Computed values

| Compound | Theory | Shortest adsorbate-to-substrate C–Ta bond distance [Å] | Shortest adsorbate-to-substrate H–Ta bond distance [Å] | Longest C-H bond length in the adsorbate [Å] | Largest C-C bond length inside the adsorbate [Å] |
|---|---|---|---|---|---|
| CH2CCH2 adsorbed on the N-terminated (10-11) surface of ε-TaN | rev-vdW-DF2 | 2.19 | 2.13 | 1.14 | 1.49 |